Simulation summary

GGA-PBEsol predicts that Y2RhGe (Amm2) has an aggregate shear-wave velocity V$_{S}$ of 2.197 km/s and a Debye temperature Θ$_{D}$ from the average sound velocity of 264.2 K.
GGA-PBEsol predicts that Ti$_{3}$NbN$_{2}$ (Imm2, No. 44) has an aggregate shear-wave velocity V$_{S}$ of 3.967 km/s and a Debye temperature Θ$_{D}$ from the average sound velocity of 567.2 K.
MACE-MPA-0 (machine-learned potential) predicts that CuAgAl$_{10}$ (C2/m, No. 12) has an aggregate shear-wave velocity V$_{S}$ of 2.700 km/s and a Debye temperature Θ$_{D}$ from the average sound velocity of 358.2 K.
PET-MAD-S 1.6 (machine-learned potential) gives Al2Nb4MoW5 (Cm) an aggregate shear-wave velocity V$_{S}$ of 2.455 km/s and a Debye temperature Θ$_{D}$ from the average sound velocity of 323.3 K.
GGA-PBEsol gives Cs2KInBr3Cl (Pm) an aggregate shear-wave velocity V$_{S}$ of 1.306 km/s and a Debye temperature Θ$_{D}$ from the average sound velocity of 128.2 K.
SevenNet-l3i5 (machine-learned potential) gives Li4Si2SeS5 (P1) an aggregate shear-wave velocity V$_{S}$ of 2.553 km/s and a Debye temperature Θ$_{D}$ from the average sound velocity of 308.6 K.
GGA-PBEsol gives InGa$_{2}$Al$_{2}$As$_{5}$ (I-4m2, No. 119) an aggregate shear-wave velocity V$_{S}$ of 2.803 km/s and a Debye temperature Θ$_{D}$ from the average sound velocity of 322.6 K.
GGA-PBEsol predicts that Cu$_{2}$CdSnSe$_{2}$S$_{2}$ (Fmm2, No. 42) has an aggregate shear-wave velocity V$_{S}$ of 2.070 km/s and a Debye temperature Θ$_{D}$ from the average sound velocity of 246.2 K.
PET-MAD-S 1.6 (machine-learned potential) predicts that LaLu$_{3}$N$_{2}$Se$_{2}$F$_{2}$ (Cm, No. 8) has an aggregate shear-wave velocity V$_{S}$ of 2.118 km/s and a Debye temperature Θ$_{D}$ from the average sound velocity of 264.1 K.
PET-OMAD-S (machine-learned potential) gives Al$_{3}$GaS$_{4}$Te$_{2}$ (Cm, No. 8) an aggregate shear-wave velocity V$_{S}$ of 2.401 km/s and a Debye temperature Θ$_{D}$ from the average sound velocity of 270.4 K.
PET-OMat-S (machine-learned potential) predicts that Fe$_{6}$MnPdB$_{4}$ (Amm2, No. 38) has an aggregate shear-wave velocity V$_{S}$ of 3.623 km/s and a Debye temperature Θ$_{D}$ from the average sound velocity of 566.5 K.
PET-OMat-S (machine-learned potential) gives Pt$_{4}$I$_{5}$Br$_{3}$ (P1, No. 1) an aggregate shear-wave velocity V$_{S}$ of 0.672 km/s and a Debye temperature Θ$_{D}$ from the average sound velocity of 65.71 K.
GGA-PBEsol gives NbVW (P-3m1) an aggregate shear-wave velocity V$_{S}$ of 2.064 km/s and a Debye temperature Θ$_{D}$ from the average sound velocity of 279.8 K.
PBE0-1/3 predicts that Cs$_{3}$Ga$_{3}$Sb$_{2}$AsH$_{3}$ (R3, No. 146) has an aggregate shear-wave velocity V$_{S}$ of 2.013 km/s and a Debye temperature Θ$_{D}$ from the average sound velocity of 221.6 K.
GGA-PBEsol gives ScZnGaO4 (Imma) an aggregate shear-wave velocity V$_{S}$ of 3.740 km/s and a Debye temperature Θ$_{D}$ from the average sound velocity of 559.1 K.
GGA-PBEsol predicts that Sc$_{2}$WN$_{4}$ (Fddd, No. 70) has an aggregate shear-wave velocity V$_{S}$ of 3.058 km/s and a Debye temperature Θ$_{D}$ from the average sound velocity of 437.8 K.
GGA-PBEsol gives Ga$_{2}$Al$_{4}$N$_{3}$As$_{3}$ (Pmm2, No. 25) an aggregate shear-wave velocity V$_{S}$ of 3.508 km/s and a Debye temperature Θ$_{D}$ from the average sound velocity of 465.8 K.
GGA-PBEsol gives CoRuPd$_{4}$Al$_{6}$ (I4/mmm, No. 139) an aggregate shear-wave velocity V$_{S}$ of 3.129 km/s and a Debye temperature Θ$_{D}$ from the average sound velocity of 438.3 K.
MACE-MPA-0 (machine-learned potential) gives Nb$_{6}$C$_{2}$O$_{3}$N (Cm, No. 8) (remark: doubtful: it relaxed to a cell whose proportions differ from the given one's by over 8%) an aggregate shear-wave velocity V$_{S}$ of 3.109 km/s and a Debye temperature Θ$_{D}$ from the average sound velocity of 459.7 K.
MACE-MPA-0+D3(BJ) (machine-learned potential) gives Ba₄Tl₃InBiAs₃ (Cm) an aggregate shear-wave velocity V$_{S}$ of 1.614 km/s and a Debye temperature Θ$_{D}$ from the average sound velocity of 164.2 K.
GGA-PBEsol gives TaPt (Cmcm, No. 63) an aggregate shear-wave velocity V$_{S}$ of 1.811 km/s and a Debye temperature Θ$_{D}$ from the average sound velocity of 240.2 K.
GGA-PBEsol predicts that FePb$_{2}$ (P4$_{2}$/mnm, No. 136) (remark: not the ground state) has an aggregate shear-wave velocity V$_{S}$ of 1.768 km/s and a Debye temperature Θ$_{D}$ from the average sound velocity of 201.0 K.
GGA-PBEsol gives ScSn$_{2}$NbO$_{6}$ (Amm2, No. 38) an aggregate shear-wave velocity V$_{S}$ of 2.603 km/s and a Debye temperature Θ$_{D}$ from the average sound velocity of 363.1 K.
GGA-PBEsol gives BaCaPdO4 (P2/m) an aggregate shear-wave velocity V$_{S}$ of 2.963 km/s and a Debye temperature Θ$_{D}$ from the average sound velocity of 388.1 K.
EAM (force field) predicts that Co3Pt6CuNi2 (C2/m) has an aggregate shear-wave velocity V$_{S}$ of 1.922 km/s and a Debye temperature Θ$_{D}$ from the average sound velocity of 275.7 K.
PET-OMAD-S (machine-learned potential) gives SnSi$_{9}$ (Imm2, No. 44) an aggregate shear-wave velocity V$_{S}$ of 3.846 km/s and a Debye temperature Θ$_{D}$ from the average sound velocity of 460.5 K.
GGA-PBEsol gives LaNiAl (C2/m) an aggregate shear-wave velocity V$_{S}$ of 2.410 km/s and a Debye temperature Θ$_{D}$ from the average sound velocity of 294.1 K. In experiments on LaNiAl (phase not stated), the Debye temperature is 228 K (calorimetric, heat capacity).
GGA-PBEsol predicts that OsTeSe (Pmn2$_{1}$, No. 31) has an aggregate shear-wave velocity V$_{S}$ of 2.846 km/s and a Debye temperature Θ$_{D}$ from the average sound velocity of 343.9 K.
GGA-PBEsol gives CsRb$_{3}$N$_{6}$I$_{2}$ (P4, No. 75) an aggregate shear-wave velocity V$_{S}$ of 1.565 km/s and a Debye temperature Θ$_{D}$ from the average sound velocity of 173.4 K.
PET-OMat-S (machine-learned potential) predicts that Li$_{2}$RbPSe$_{2}$S$_{2}$ (Fmm2, No. 42) has an aggregate shear-wave velocity V$_{S}$ of 2.079 km/s and a Debye temperature Θ$_{D}$ from the average sound velocity of 236.6 K.
GGA-PBEsol predicts that Cs$_{2}$Be$_{2}$Br$_{3}$Cl$_{3}$ (P1, No. 1) has an aggregate shear-wave velocity V$_{S}$ of 1.093 km/s and a Debye temperature Θ$_{D}$ from the average sound velocity of 115.8 K.
GGA-PBEsol predicts that alpha-TiAu has an aggregate shear-wave velocity V$_{S}$ of 2.377 km/s and a Debye temperature Θ$_{D}$ from the average sound velocity of 311.6 K.